First-principles data

formula & case & theory & remark & result \\
\hline
In-Zn-O in the amorphous phase (In:Zn at. ratio 2:1) & O atom (neighbours In at 2.07 Å (which has 5 O), In at 2.13 Å (6 O), In at 2.17 Å (5 O), In at 2.25 Å (5 O)), melt-quench model no. 6, without defects, 1 eV smearing, energy calibration from the experimental ZnO peak position & LAK with a full core hole on r2SCAN geometries & not checked against measurements; a learned potential made the glass & peak cross-section of the O K-edge absorption (1st of 3 peaks) 0.97 Mb; peak cross-section of the O K-edge absorption (2nd of 3 peaks) 0.76 Mb; peak cross-section of the O K-edge absorption (3rd of 3 peaks) 0.41 Mb \\
amorphous oxide with a metal composition of In:Ga:Zn = 1:4:1 & O atom (bonded to 1 In and 2 Ga; 3.37 Å from the defect) at interstitial H (charge -1; as a hydroxyl; nearest metals Zn at 2.4 Å, Ga at 2.5 Å, Zn at 2.6 Å, Ga at 2.6 Å and In at 3.1 Å) & LAK on r2SCAN geometries & such values missed their lab check; a learned potential made the glass; metals trap two of the electrons, and in HSE06 such forms are almost never as stable as charge +1; includes a lasting rearrangement of the glass & quadrupole coupling C_Q of ¹⁷O 5.04 MHz \\
Ga-Zn-O in the amorphous phase (Ga:Zn at. ratio 5:1) & O atom (bonded to 2 Ga and 1 Zn; 3.84 Å from the defect) (the higher in coupling of 2 such) at interstitial H (charge +1; as a hydroxyl; nearest metals Ga at 2.4 Å, Ga at 2.5 Å, Ga at 2.9 Å, Ga at 3.0 Å and Ga at 3.0 Å) & HSE06 on r2SCAN geometries & such values missed their lab check; a learned potential made the glass & quadrupole coupling C_Q of ¹⁷O 5.81 MHz \\
In-Ga-O in the amorphous phase (In:Ga at. ratio 1:5) & Ga atom (neighbours O at 1.81, 1.83, 1.86 and 1.87 Å; nearest metal Ga at 3.02 Å; 2.45 Å from the defect) at interstitial H (charge +1; as a hydroxyl; nearest metals Ga at 2.4 Å, Ga at 2.5 Å, Ga at 2.6 Å, Ga at 3.0 Å and Ga at 3.4 Å) & HSE06 ΔSCF on r2SCAN geometries & not checked against measurements; a learned potential made the glass; without the cell's charged background, about 0.2 eV higher per unit of positive charge & core-level Ga 2p binding-energy shift (relative to its element's mean in the defect-free film) 0.17 eV \\